DFT-HSE06 gives Ga on Si's site near the interface of amorphous SiO2 on amorphous InGaZnO4 (1.3 Å into the amorphous SiO2 from interface 1, at a site bonded to 4 O) (remark: one site in one model; a metastable level; involves a charge at which the stack's own anions bond to each other; this method missed its lab check) an ε(+1/0) − E_VBM, a-InGaZnO4 of 1.05 eV, an E_CBM(a-InGaZnO4) − ε(+1/0) of 1.58 eV, an ε(+1/0) − E_VBM, a-SiO2 of 1.51 eV and an E_CBM(a-SiO2) − ε(+1/0) of 5.96 eV.